Ru(0001) with one fcc-bound H atom per top-layer Ru atom, C atom (in C3H7O; bonded to 3 H and C; one of 2 alike) of reacted acetone (turned into C3H7O (with H from the slab, on Ru)), adsorbed at an areal density of 0.99/nm² by r2SCAN+rVV10 (remark: other products may be lower) => length of the C–H bond 1.09 Å, d_C-C 1.51 Å, z coordinate relative to the highest non-hydrogen atom of the slab without adsorbate 3.5 Å
non-crystalline Al2O3 carrying 7.2 OH per nm² of surface, C atom (bonded to 3 H and C; one of 2 alike) of intact adsorbed AlMe2(OiPr), adsorbed at an areal density of 0.90/nm² by r2SCAN+rVV10 (remark: one small patch, and a learned potential made the glass; the surface is metastable, as it has a lower form; a bond of the surface opens) => length of the C–H bond 1.09 Å, d_C-C 1.52 Å, z coordinate relative to the highest non-hydrogen atom of the slab without adsorbate 0.6 Å
α-cristobalite SiO2(101) with 4.9 single silanols per nm², C atom (in C6H17HfN2; bonded to 3 H and N; 3.2 Å above the adsorbate-free surface's top heavy atom) of the adsorbed product of the step O-Hf(NEtMe)3* + H2 → O-HfH(NEtMe)2* + HNEtMe (earlier: Hf(NEtMe)4 binds at O-H and loses NEtMe as HNEtMe), coverage 0.61 per nm² by r2SCAN+rVV10 (remark: the product may have lower forms) => length of the C–H bond 1.10 Å, length of the C–N bond 1.45 Å
gaseous tetraisopropoxozirconium (Zr(OiPr)4), C atom (bonded to H, O and 2 C; one of 4 alike), isolated, in vacuum by r2SCAN+rVV10 => length of the C–H bond 1.10 Å, length of the C–O bond 1.40 Å, d_C-C 1.52 Å
bare Ir(111), C atom (bonded to H and 2 C, and to Ir of the surface; C-C 1.49 to 1.52 Å, C-surface Ir 2.19 Å) of intact adsorbed RuCp2, coverage 0.98 per nm² by r2SCAN+rVV10 (remark: partly dissociated, with a bond stretched by over 18%; at best metastable, as a reacted form is lower) => length of the C–H bond 1.12 Å, z coordinate relative to the highest non-hydrogen atom of the slab without adsorbate 2.0 Å
bare RuAl (110) substrate, C atom (in C2H6FSi; bonded to 3 H and Si; one of 2 alike) of reacted SiMe3F (split into C2H6FSi (on Ru) and CH3 (on Ru)), adsorbed at an areal density of 1.00/nm² by r2SCAN+rVV10 (remark: other products may be lower) => length of the C–H bond 1.09 Å, length of the C–Si bond 1.88 Å, z coordinate relative to the highest non-hydrogen atom of the slab without adsorbate 3.6 Å
bare TiN (100) substrate, C atom (bonded to H and 2 C; one of 5 alike) of intact adsorbed PhSH, adsorbed at an areal density of 0.86/nm² by r2SCAN+rVV10 => length of the C–H bond 1.08 Å, d_C-C 1.39 Å, z coordinate relative to the highest non-hydrogen atom of the slab without adsorbate 3.1 Å
0.5 ML O(3-fold hollow)/Mo(110)-(2×1), C atom (bonded to H, C and N; one of 2 alike) of intact adsorbed imidazole, adsorbed at an areal density of 0.89/nm² by r2SCAN+rVV10 (remark: at best metastable, as a reacted form is lower) => length of the C–H bond 1.08 Å, d_C-C 1.36 Å, length of the C–N bond 1.39 Å, z coordinate relative to the highest non-hydrogen atom of the slab without adsorbate 1.7 Å
bare InP (110) substrate, C atom (bonded to 3 H and C) of intact adsorbed EtOH, adsorbed at an areal density of 0.68/nm² by r2SCAN+rVV10 => length of the C–H bond 1.09 Å, d_C-C 1.50 Å, z coordinate relative to the highest non-hydrogen atom of the slab without adsorbate 3.1 Å
pristine Rh(111), C atom (in C4H9S; bonded to 3 H and C) of reacted BuSH (split into C4H9S (on Rh) and H (on Rh)), adsorbed at an areal density of 1.01/nm² by r2SCAN+rVV10 (remark: other products may be lower) => length of the C–H bond 1.09 Å, d_C-C 1.52 Å, z coordinate relative to the highest non-hydrogen atom of the slab without adsorbate 3.6 Å
pristine W(110), C atom (in C6H15NSi; bonded to 3 H and C; one of 3 alike) of reacted SiH3(NiPr2) (split into C6H16NSi (on W) and H (on W)), adsorbed at an areal density of 0.88/nm² by r2SCAN+rVV10 (remark: other products may be lower) => length of the C–H bond 1.09 Å, d_C-C 1.53 Å, z coordinate relative to the highest non-hydrogen atom of the slab without adsorbate 4.5 Å
pristine surface of amorphous InGaZnO4, C atom (bonded to 3 H and N; one of 4 alike) of intact adsorbed SiMe2(NMe2)2, adsorbed at an areal density of 0.86/nm² by r2SCAN+rVV10 (remark: one small patch, and a learned potential made the glass) => length of the C–H bond 1.09 Å, length of the C–N bond 1.49 Å, z coordinate relative to the highest non-hydrogen atom of the slab without adsorbate 1.1 Å
gaseous diethylselenium (SeEt2), C atom (bonded to 3 H and C; one of 2 alike), isolated, in vacuum by r2SCAN+rVV10 => length of the C–H bond 1.09 Å, d_C-C 1.52 Å
gaseous tris(trimethylsilyl)antimony (Sb(SiMe3)3), C atom (bonded to 3 H and Si; one of 9 alike), isolated, in vacuum by r2SCAN+rVV10 => length of the C–H bond 1.09 Å, length of the C–Si bond 1.88 Å
gaseous trimethylbismuth (BiMe3), C atom (bonded to 3 H and Bi; one of 3 alike), isolated, in vacuum by r2SCAN+rVV10 => length of the C–H bond 1.09 Å, length of the C–Bi bond 2.26 Å
OH-terminated m-ZrO2(-111) (4.5 bridging OH nm⁻²), C atom (in C4H9S; bonded to 2 H, C and S) of reacted BuSH (split into C4H9S (on Zr) and H (on O)), adsorbed at an areal density of 0.75/nm² by r2SCAN+rVV10 (remark: other products may be lower) => length of the C–H bond 1.09 Å, d_C-C 1.52 Å, length of the C–S bond 1.83 Å, z coordinate relative to the highest non-hydrogen atom of the slab without adsorbate 2.0 Å